An O atom (neighbours Ga at 1.81 Å (which has 3 O), Zn at 1.99 Å (4 O), In at 2.10 Å (6 O); 2.8 Å from the defect) at an O vacancy (charge +1; the missing O was bonded to 2 Ga and 1 Zn; nearest metals Ga at 1.5 Å, Ga at 1.8 Å, Zn at 2.0 Å, In at 3.2 Å and Zn at 3.2 Å) in amorphous indium gallium zinc oxide with an atomic ratio of In:Ga:Zn = 1:1:2 was studied in r²SCAN (remark: not checked against measurements; a learned potential made the glass; the structure isn't a minimum in HSE06; this form is never the stable one in HSE06), where its isotropic ¹⁷O hyperfine coupling equals -21.7 MHz, its principal ¹⁷O hyperfine value (smallest in size) equals -10.1 MHz, its principal ¹⁷O hyperfine value (middle in size) equals -10.8 MHz and its principal ¹⁷O hyperfine value (largest in size) equals -44.2 MHz. Within HSE06 on r2SCAN geometries, an O atom (neighbours Zn at 1.92 Å (which has 4 O), Zn at 1.95 Å (4 O), In at 2.04 Å (2 O); 3.54 Å from the defect) at an O vacancy holding one H (charge 0; as H on metal; the missing O was bonded to 2 In and 1 Ga; nearest metals Ga at 1.8 Å, In at 2.0 Å, In at 3.0 Å, Zn at 3.1 Å and In at 3.8 Å) in amorphous InGaZnO4 of low density (4.75 g/cm³) (remark: not checked against measurements; a learned potential made the glass; this form is never the stable one in HSE06) is found to have an isotropic ¹⁷O hyperfine coupling of -59.0 MHz, a principal ¹⁷O hyperfine value (smallest in size) of -35.0 MHz, a principal ¹⁷O hyperfine value (middle in size) of -35.0 MHz and a principal ¹⁷O hyperfine value (largest in size) of -106 MHz. Within LAK on r2SCAN geometries, an O atom (neighbours Ga at 1.86 Å (which has 4 O), Ga at 1.91 Å (4 O), Ga at 2.04 Å (4 O); 2.67 Å from the defect) at an O vacancy holding one H (charge 0; as H on metal; the missing O was bonded to 2 In and 1 Ga; nearest metals In at 1.8 Å, Ga at 1.9 Å, In at 2.4 Å, Ga at 3.2 Å and Ga at 3.3 Å) in amorphous In-Ga-O with In:Ga = 1:2 (remark: not checked against measurements; a learned potential made the glass; it may ionize in a larger cell; this form is never the stable one in HSE06) is found to have an isotropic ¹⁷O hyperfine coupling of -56.3 MHz, a principal ¹⁷O hyperfine value (smallest in size) of -49.0 MHz, a principal ¹⁷O hyperfine value (middle in size) of -49.4 MHz and a principal ¹⁷O hyperfine value (largest in size) of -70.3 MHz. An O atom (neighbours Ga at 1.96 Å (which has 3 O), Zn at 1.97 Å (4 O), Ga at 2.03 Å (5 O), In at 2.19 Å (5 O); 2.45 Å from the defect) at an O vacancy (charge +1; the missing O was bonded to 1 In and 2 Ga; nearest metals Ga at 1.8 Å, In at 2.3 Å, Ga at 2.6 Å, Ga at 3.4 Å and Ga at 3.8 Å) in amorphous indium gallium zinc oxide with an atomic ratio of In:Ga:Zn = 2:3:1 was studied in HSE06 on r2SCAN geometries (remark: not checked against measurements; a learned potential made the glass; this form is never the stable one in HSE06), where its isotropic ¹⁷O hyperfine coupling equals -164 MHz, its principal ¹⁷O hyperfine value (smallest in size) equals -150 MHz, its principal ¹⁷O hyperfine value (middle in size) equals -151 MHz and its principal ¹⁷O hyperfine value (largest in size) equals -191 MHz. An O atom (neighbours Ga at 1.85 Å (which has 3 O), Ga at 1.86 Å (4 O), Ga at 1.94 Å (4 O); 1.86 Å from the defect) at an O vacancy (charge +1; the missing O was bonded to 3 Ga; nearest metals Ga at 1.6 Å, Ga at 1.9 Å, Ga at 2.4 Å, Zn at 3.5 Å and Zn at 3.7 Å) in amorphous Ga-Zn-O with Ga:Zn = 1:2 was studied in r²SCAN (remark: not checked against measurements; a learned potential made the glass; this form is never the stable one in HSE06), where its isotropic ¹⁷O hyperfine coupling equals -74.0 MHz, its principal ¹⁷O hyperfine value (smallest in size) equals -60.0 MHz, its principal ¹⁷O hyperfine value (middle in size) equals -61.0 MHz and its principal ¹⁷O hyperfine value (largest in size) equals -100 MHz. An O atom (neighbours In at 2.15 Å (which has 5 O), In at 2.16 Å (6 O), In at 2.19 Å (4 O), In at 2.34 Å (6 O); 3.18 Å from the defect) at an O vacancy (charge +1; the missing O was bonded to 4 In; nearest metals In at 2.2 Å, In at 2.2 Å, In at 2.3 Å, In at 2.3 Å and In at 3.4 Å) in amorphous indium gallium zinc oxide with an atomic ratio of In:Ga:Zn = 10:1:1 was studied in LAK on r2SCAN geometries (remark: not checked against measurements; a learned potential made the glass; it may ionize in a larger cell; this form is never the stable one in HSE06), where its isotropic ¹⁷O hyperfine coupling equals -45.7 MHz, its principal ¹⁷O hyperfine value (smallest in size) equals -38.0 MHz, its principal ¹⁷O hyperfine value (middle in size) equals -38.3 MHz and its principal ¹⁷O hyperfine value (largest in size) equals -60.9 MHz. An O atom (neighbours Ga at 1.82 Å (which has 3 O), Ga at 1.86 Å (5 O), In at 2.11 Å (6 O); 3.04 Å from the defect) at an O vacancy (charge +1; the missing O was bonded to 1 Ga and 2 Zn; nearest metals Ga at 1.8 Å, Zn at 2.0 Å, Zn at 2.3 Å, Ga at 3.2 Å and Ga at 3.5 Å) in amorphous indium gallium zinc oxide with an atomic ratio of In:Ga:Zn = 1:4:1 was studied in HSE06 on r2SCAN geometries (remark: not checked against measurements; a learned potential made the glass; this form is never the stable one in HSE06), where its isotropic ¹⁷O hyperfine coupling equals -45.4 MHz, its principal ¹⁷O hyperfine value (smallest in size) equals -38.9 MHz, its principal ¹⁷O hyperfine value (middle in size) equals -39.4 MHz and its principal ¹⁷O hyperfine value (largest in size) equals -58.0 MHz. An O atom (neighbours Zn at 1.90 Å (which has 3 O), Zn at 1.96 Å (4 O), Zn at 2.07 Å (4 O), In at 2.23 Å (6 O); 2.18 Å from the defect) at an O vacancy (charge +1; the missing O was bonded to 1 In and 3 Zn; nearest metals Zn at 1.9 Å, Zn at 2.0 Å, Zn at 2.1 Å, In at 2.2 Å and Zn at 3.1 Å) in amorphous In-Zn-O with In:Zn = 1:3 was studied in r²SCAN (remark: not checked against measurements; a learned potential made the glass; it may ionize in a larger cell; this form is never the stable one in HSE06), where its isotropic ¹⁷O hyperfine coupling equals -38.7 MHz, its principal ¹⁷O hyperfine value (smallest in size) equals -28.7 MHz, its principal ¹⁷O hyperfine value (middle in size) equals -29.3 MHz and its principal ¹⁷O hyperfine value (largest in size) equals -58.1 MHz. An O atom (neighbours In at 2.04 Å (which has 5 O), In at 2.07 Å (3 O), In at 2.13 Å (5 O); 2.86 Å from the defect) at an O vacancy (charge +1; the missing O was bonded to 1 In and 2 Zn; nearest metals In at 1.7 Å, Zn at 2.1 Å, Zn at 2.7 Å, In at 3.6 Å and In at 3.6 Å) in amorphous In-Zn-O with In:Zn = 5:1 was studied in r²SCAN (remark: not checked against measurements; a learned potential made the glass; this form is never the stable one in HSE06), where its isotropic ¹⁷O hyperfine coupling equals -40.1 MHz, its principal ¹⁷O hyperfine value (smallest in size) equals -30.0 MHz, its principal ¹⁷O hyperfine value (middle in size) equals -30.3 MHz and its principal ¹⁷O hyperfine value (largest in size) equals -60.2 MHz. An O atom (neighbours Ga at 1.87 Å (which has 4 O), Ga at 1.92 Å (4 O), Ga at 2.07 Å (5 O); 2.29 Å from the defect) at an O vacancy (charge +1; the missing O was bonded to 3 Ga; nearest metals Ga at 1.7 Å, Ga at 2.0 Å, Ga at 2.3 Å, Ga at 3.1 Å and Ga at 3.2 Å) in glassy Ga2O3 was studied in LAK on r2SCAN geometries (remark: not checked against measurements; a learned potential made the glass; this form is never the stable one in HSE06), where its isotropic ¹⁷O hyperfine coupling equals -72.3 MHz, its principal ¹⁷O hyperfine value (smallest in size) equals -64.8 MHz, its principal ¹⁷O hyperfine value (middle in size) equals -65.1 MHz and its principal ¹⁷O hyperfine value (largest in size) equals -86.9 MHz. An O atom (neighbours Ga at 1.84 Å (which has 3 O), Ga at 1.87 Å (4 O), Zn at 1.94 Å (3 O); 2.91 Å from the defect) at an O vacancy (charge +1; the missing O was bonded to 2 Ga and 2 Zn; nearest metals Ga at 1.9 Å, Zn at 1.9 Å, Zn at 2.5 Å, Zn at 3.0 Å and Ga at 3.1 Å) in amorphous Ga-Zn-O with Ga:Zn = 1:1 was studied in r²SCAN (remark: not checked against measurements; a learned potential made the glass; this form is never the stable one in HSE06), where its isotropic ¹⁷O hyperfine coupling equals -93.0 MHz, its principal ¹⁷O hyperfine value (smallest in size) equals -85.0 MHz, its principal ¹⁷O hyperfine value (middle in size) equals -85.0 MHz and its principal ¹⁷O hyperfine value (largest in size) equals -110 MHz. An O atom (neighbours Ga at 1.89 Å (which has 4 O), Ga at 1.90 Å (3 O), Ga at 2.05 Å (6 O), Ga at 2.34 Å (5 O); 3.51 Å from the defect) at an O vacancy holding one H (charge 0; as H on metal; the missing O was bonded to 3 Ga; nearest metals Ga at 1.6 Å, Ga at 2.1 Å, Ga at 2.1 Å, Zn at 3.4 Å and Ga at 3.5 Å) in amorphous Ga-Zn-O with Ga:Zn = 2:1 was studied in HSE06 on r2SCAN geometries (remark: not checked against measurements; a learned potential made the glass; this form is never the stable one in HSE06), where its isotropic ¹⁷O hyperfine coupling equals -38.8 MHz, its principal ¹⁷O hyperfine value (smallest in size) equals -30.2 MHz, its principal ¹⁷O hyperfine value (middle in size) equals -30.4 MHz and its principal ¹⁷O hyperfine value (largest in size) equals -55.7 MHz. Within r²SCAN, an O atom (neighbours Zn at 1.94 Å (which has 3 O), Zn at 1.96 Å (4 O), Zn at 1.97 Å (4 O), Zn at 2.06 Å (4 O); 3.21 Å from the defect) at an O vacancy (charge +1; the missing O was bonded to 4 Zn; nearest metals Zn at 1.8 Å, Zn at 2.0 Å, Zn at 2.2 Å, Zn at 2.7 Å and Zn at 3.6 Å) in amorphous Ga-Zn oxide (Ga:Zn = 1:5) (remark: not checked against measurements; a learned potential made the glass; this form is never the stable one in HSE06) is found to have an isotropic ¹⁷O hyperfine coupling of -36.1 MHz, a principal ¹⁷O hyperfine value (smallest in size) of -27.1 MHz, a principal ¹⁷O hyperfine value (middle in size) of -27.3 MHz and a principal ¹⁷O hyperfine value (largest in size) of -54.0 MHz. An O atom (neighbours In at 2.07 Å (which has 5 O), In at 2.09 Å (5 O), In at 2.24 Å (5 O); 3.09 Å from the defect) at an O vacancy holding two H (charge +1; as H2; the missing O was bonded to 2 In, 1 Ga and 1 Zn; nearest metals Zn at 2.3 Å, In at 2.3 Å, In at 2.5 Å, Ga at 2.5 Å and In at 3.3 Å) in amorphous In-Ga-Zn oxide (In:Ga:Zn = 1:2:1) was studied in r²SCAN (remark: not checked against measurements; a learned potential made the glass; this form is never the stable one in HSE06), where its isotropic ¹⁷O hyperfine coupling equals -21.3 MHz, its principal ¹⁷O hyperfine value (smallest in size) equals -13.1 MHz, its principal ¹⁷O hyperfine value (middle in size) equals -13.4 MHz and its principal ¹⁷O hyperfine value (largest in size) equals -37.4 MHz. Within r²SCAN, an O atom (neighbours Zn at 1.86 Å (which has 4 O), Zn at 1.95 Å (4 O), In at 2.19 Å (6 O); 2.4 Å from the defect) at interstitial H (charge 0; as H on metal; nearest metals Zn at 1.7 Å, In at 2.1 Å, Zn at 3.0 Å, Zn at 3.3 Å and In at 3.4 Å) in amorphous In-Zn-O with In:Zn = 2:1 (remark: a learned potential made the glass; the structure isn't a minimum in HSE06; this form is never the stable one in HSE06) is found to have an isotropic ¹⁷O hyperfine coupling of -42.0 MHz, a principal ¹⁷O hyperfine value (smallest in size) of -13.0 MHz, a principal ¹⁷O hyperfine value (middle in size) of -13.0 MHz and a principal ¹⁷O hyperfine value (largest in size) of -99.0 MHz. Within LAK on r2SCAN geometries, an O atom (neighbours Ga at 1.83 Å (which has 4 O), Zn at 1.93 Å (4 O), Zn at 1.96 Å (4 O); 2.37 Å from the defect) at interstitial H (charge 0; as H on metal; nearest metals Zn at 1.8 Å, Ga at 1.9 Å, Ga at 2.8 Å, Ga at 2.8 Å and Zn at 3.1 Å) in amorphous indium gallium zinc oxide with an atomic ratio of In:Ga:Zn = 1:3:2 (remark: a learned potential made the glass; this form is never the stable one in HSE06) is found to have an isotropic ¹⁷O hyperfine coupling of -40.0 MHz, a principal ¹⁷O hyperfine value (smallest in size) of -4.0 MHz, a principal ¹⁷O hyperfine value (middle in size) of -4.0 MHz and a principal ¹⁷O hyperfine value (largest in size) of -113 MHz. Within HSE06 on r2SCAN geometries, an O atom (neighbours Ga at 1.86 Å (which has 4 O), Ga at 1.95 Å (4 O), Ga at 2.02 Å (4 O); 2.91 Å from the defect) at an O vacancy (charge +1; the missing O was bonded to 2 Ga and 1 Zn; nearest metals Ga at 1.8 Å, Ga at 2.1 Å, Zn at 2.4 Å, Ga at 2.8 Å and Ga at 3.2 Å) in amorphous Ga-Zn-O with Ga:Zn = 5:1 (remark: not checked against measurements; a learned potential made the glass; this form is never the stable one in HSE06) is found to have an isotropic ¹⁷O hyperfine coupling of -152 MHz, a principal ¹⁷O hyperfine value (smallest in size) of -143 MHz, a principal ¹⁷O hyperfine value (middle in size) of -144 MHz and a principal ¹⁷O hyperfine value (largest in size) of -168 MHz. An O atom (neighbours Zn at 1.99 Å (which has 4 O), Zn at 2.00 Å (4 O), In at 2.10 Å (4 O), In at 2.21 Å (4 O); 2.78 Å from the defect) at an O vacancy (charge +1; the missing O was bonded to 2 In and 1 Zn; nearest metals In at 2.0 Å, Zn at 2.1 Å, In at 2.2 Å, Ga at 3.5 Å and In at 3.5 Å) in amorphous indium gallium zinc oxide with an atomic ratio of In:Ga:Zn = 4:2:3 was studied in r²SCAN (remark: not checked against measurements; a learned potential made the glass; it may ionize in a larger cell; this form is never the stable one in HSE06), where its isotropic ¹⁷O hyperfine coupling equals -141 MHz, its principal ¹⁷O hyperfine value (smallest in size) equals -124 MHz, its principal ¹⁷O hyperfine value (middle in size) equals -125 MHz and its principal ¹⁷O hyperfine value (largest in size) equals -175 MHz. An O atom (neighbours Zn at 1.92 Å (which has 4 O), Zn at 1.95 Å (4 O), Zn at 1.97 Å (3 O), In at 2.28 Å (6 O); 3.37 Å from the defect) at an O vacancy (charge +1; the missing O was bonded to 1 In and 2 Zn; nearest metals Zn at 1.7 Å, Zn at 2.0 Å, In at 2.4 Å, In at 3.4 Å and Zn at 3.6 Å) in amorphous In-Zn-O with In:Zn = 1:1 was studied in r²SCAN (remark: not checked against measurements; a learned potential made the glass; the structure isn't a minimum in HSE06; it may ionize in a larger cell; this form is never the stable one in HSE06), where its isotropic ¹⁷O hyperfine coupling equals -39.3 MHz, its principal ¹⁷O hyperfine value (smallest in size) equals -30.0 MHz, its principal ¹⁷O hyperfine value (middle in size) equals -30.3 MHz and its principal ¹⁷O hyperfine value (largest in size) equals -57.8 MHz. An O atom (neighbours Zn at 1.90 Å (which has 4 O), Zn at 1.95 Å (4 O), In at 2.08 Å (4 O); 2.97 Å from the defect) at an O vacancy (charge +1; the missing O was bonded to 1 In and 2 Zn; nearest metals Zn at 1.9 Å, In at 2.0 Å, Zn at 2.9 Å, Zn at 3.3 Å and Zn at 3.4 Å) in amorphous In-Zn oxide (In:Zn = 1:2) was studied in HSE06 on r2SCAN geometries (remark: not checked against measurements; a learned potential made the glass; it may ionize in a larger cell; this form is never the stable one in HSE06), where its isotropic ¹⁷O hyperfine coupling equals -112 MHz, its principal ¹⁷O hyperfine value (smallest in size) equals -96.0 MHz, its principal ¹⁷O hyperfine value (middle in size) equals -97.0 MHz and its principal ¹⁷O hyperfine value (largest in size) equals -145 MHz. An O atom (neighbours Ga at 1.88 Å (which has 3 O), Zn at 2.06 Å (4 O), Zn at 2.09 Å (4 O), In at 2.30 Å (5 O); 2.35 Å from the defect) at an O vacancy (charge +1; the missing O was bonded to 1 In, 1 Ga and 1 Zn; nearest metals Ga at 1.7 Å, In at 1.9 Å, Zn at 2.0 Å, Ga at 3.2 Å and Zn at 3.5 Å) in amorphous indium gallium zinc oxide with an atomic ratio of In:Ga:Zn = 2:1:1 was studied in r²SCAN (remark: not checked against measurements; a learned potential made the glass; this form is never the stable one in HSE06), where its isotropic ¹⁷O hyperfine coupling equals -66.0 MHz, its principal ¹⁷O hyperfine value (smallest in size) equals -52.9 MHz, its principal ¹⁷O hyperfine value (middle in size) equals -53.0 MHz and its principal ¹⁷O hyperfine value (largest in size) equals -92.0 MHz. Within HSE06 on r2SCAN geometries, an O atom (neighbours Ga at 1.87 Å (which has 3 O), Ga at 1.97 Å (5 O), Zn at 2.06 Å (4 O), Zn at 2.35 Å (4 O); 2.5 Å from the defect) at an O vacancy (charge +1; the missing O was bonded to 2 Ga and 1 Zn; nearest metals Ga at 1.6 Å, Zn at 2.2 Å, Ga at 2.7 Å, Zn at 2.9 Å and Ga at 3.4 Å) in amorphous indium gallium zinc oxide with an atomic ratio of In:Ga:Zn = 2:1:2 (remark: not checked against measurements; a learned potential made the glass; this form is never the stable one in HSE06) is found to have an isotropic ¹⁷O hyperfine coupling of -47.3 MHz, a principal ¹⁷O hyperfine value (smallest in size) of -38.1 MHz, a principal ¹⁷O hyperfine value (middle in size) of -38.4 MHz and a principal ¹⁷O hyperfine value (largest in size) of -65.4 MHz. Within LAK on r2SCAN geometries, an O atom (neighbours Zn at 2.03 Å (which has 4 O), Zn at 2.08 Å (4 O), In at 2.25 Å (5 O), In at 2.26 Å (6 O); 2.56 Å from the defect) at interstitial H (charge 0; as H on metal; nearest metals Zn at 1.7 Å, Zn at 2.0 Å, Zn at 2.5 Å, In at 2.6 Å and Zn at 3.0 Å) in amorphous indium gallium zinc oxide with an atomic ratio of In:Ga:Zn = 5:1:6 (remark: a learned potential made the glass; the structure isn't a minimum in HSE06; this form is never the stable one in HSE06) is found to have an isotropic ¹⁷O hyperfine coupling of -24.9 MHz, a principal ¹⁷O hyperfine value (smallest in size) of -12.6 MHz, a principal ¹⁷O hyperfine value (middle in size) of -12.9 MHz and a principal ¹⁷O hyperfine value (largest in size) of -49.1 MHz. An O atom (neighbours Ga at 1.85 Å (which has 3 O), Ga at 1.86 Å (4 O), Zn at 2.08 Å (4 O); 2.98 Å from the defect) at an O vacancy (charge +1; the missing O was bonded to 2 Ga and 2 Zn; nearest metals Ga at 1.9 Å, Zn at 2.4 Å, Zn at 2.4 Å, Ga at 2.7 Å and Ga at 3.5 Å) in amorphous indium gallium zinc oxide with an atomic ratio of In:Ga:Zn = 1:3:6 was studied in r²SCAN (remark: not checked against measurements; a learned potential made the glass; this form is never the stable one in HSE06), where its isotropic ¹⁷O hyperfine coupling equals -55.7 MHz, its principal ¹⁷O hyperfine value (smallest in size) equals -43.2 MHz, its principal ¹⁷O hyperfine value (middle in size) equals -43.9 MHz and its principal ¹⁷O hyperfine value (largest in size) equals -80.1 MHz.